Simulation summary

Calculations on PaNbMoO₆ (P3̄1c, no. 163) with r2SCAN+U yield a formation energy of -2.90 eV per atom.
Calculations on SrRh6Ge4 (P-6m2) with r²SCAN yield a formation energy of -0.68 eV per atom.